With r²SCAN molecular dynamics, we obtain for one impact of a neutral 25 eV Kr atom on Si(100)-(2×1):F with one F per dimer Si atom (normal incidence, impact parameter 1.31 Å to Si (2.5 Å below the top) and 0.63 Å to another Si (3.9 Å below the top), slab at 0 K) (remark: not checked against measurements; one trajectory, not a mean) a relaxed vertical depth of the Kr left in or on the host, below its highest atom, negative above of 2.5 Å, a distance from the Kr that stays to the nearest Si atom (after relaxing) of 2.57 Å, a number of bonds of the slab remaining broken among retained atoms, after relaxation of 3 and a number of bonds formed in the slab between the remaining atoms after relaxation of 2.